Rb5Cl4I (P4/mmm), at 1.5 GPa by PBE → volume 35.8 Å³/atom